First-principles data

With r2SCAN, we obtain for Ni3PtCu4 in P2/m a total magnetic moment per atom of 0.20 Bohr magnetons per atom.

Calculations on Mn2SSe2 in R-3m with r2SCAN+rVV10 yield a D(E) averaged from about 0.2 eV below to about 0.2 eV above EF of 0.306 states/eV per atom, a spin polarisation near the Fermi level of 78.80 % and a largest atomic spin magnetic moment of 3.941 μB.

Calculations on ZrSnPt3Se10 in P3m1 (+0.8% biaxial strain in the (0001) plane) with r2SCAN+D3(BJ) yield a D(E) averaged from about 0.4 eV below to about 0.4 eV above EF of 0.152 states/eV per atom, an E(ε) − E(0) of 1.482 meV per atom and a mean in-plane normal stress in the tension-positive convention of 1.298 GPa.

Calculations on Na2MgSiS4 in I-42m (on the lattice of Na2MgGeS4) with TASK yield an electron effective mass m* of 0.68 mₑ.

Calculations on Co₄NiAl₅ in P4/mmm, no. 123 with PBEsol (remark: without LO-TO splitting) yield a maximum zone-center phonon frequency (no LO-TO splitting) of 412 cm^-1.

Calculations on WCo₄Ga₃ in P4/mmm, no. 123 with r2SCAN yield a D(E) averaged from about 0.2 eV below to about 0.2 eV above EF of 0.567 states/eV per atom, a Hill-averaged shear modulus GH of 103.1 GPa, a polycrystalline Young's modulus (Hill) of 268.8 GPa, an elastic stiffness constant C11 of 370.0 GPa, an elastic stiffness constant C12 of 137.3 GPa and an elastic stiffness constant C13 of 196.3 GPa.

Calculations on Hf₃TiS₄Se₄ in P-3m1, no. 164 with vdW-DF-cx yield a calculated energy band gap of 0.00 eV.

Calculations on Ga₇P₆Sb in R3m, no. 160 with r2SCAN (remark: doubtful: the gap is so narrow that the bands may be inverted) yield an electron effective mass m* of 0.20 mₑ.